Compound & System & Method & Remark & Result \\
\hline
freestanding HfO2 membrane with (-111) faces and 3 cation layers, derived from the monoclinic P21/c polymorph & unpassivated & r2SCAN+rVV10 & not checked against measurements; the k-mesh can miss a band edge & ionization energy averaged over both surfaces 6.84 eV; mean electron affinity of the two faces 2.40 eV; calculated E_gap (counting any surface states) 4.44 eV \\
isolated slab with 3 metal-atom layers built from bulk ferroelectric Pca21 ZrO2 in the (111) orientation & polar axis [001], adsorbed species: OH⁻ (positive face) and H⁺ (negative face), 1 each per 46 Å² & one-shot HSE06 on r2SCAN+rVV10 orbitals and geometries & this method missed its lab check; sensitive to the arrangement of H; the k-mesh can miss a band edge & E_vac − E_VBM(bulk) at the positive polar surface 7.66 eV; bulk-referenced ionization potential of the negatively polarized surface 7.32 eV \\
freestanding Hf0.5Zr0.5O2 membrane with (001) faces and 6 cation layers, derived from the monoclinic P21/c polymorph & Hf/Zr alternating plane by plane, after adsorption of 2 NH3 per side per 27 Å² cell & one-shot HSE06 on r2SCAN+rVV10 orbitals and geometries & this method missed its lab check; sensitive to the arrangement of H; the k-mesh can miss a band edge & bulk-based ionization potential (IP) of the surface with higher E_vac 5.43 eV; depth of the bulk valence band maximum below the lower of the two surface vacuum levels 5.25 eV \\